First-principles data

r2SCAN+rVV10 run on freestanding (001)-oriented HfO2 thin film 6 cation layers thick, cut from the ferroelectric orthorhombic Pca2_1 phase, polar axis: c, cell area: 26 Å², H2O uptake: 3 per face per cell, face labels: as-cut polarization (remark: not checked against measurements; the film left that phase as it relaxed, and what it became depends on the search) finished: avg. O bond length (O CN = 3, negative polar face) = 2.07 Å, average Bader charge of O bonded to 3 cations at the negative polar face = -1.29 e, mean Bader charge of H2O bound to no cations (at the polarization's negative face) = -0.02 e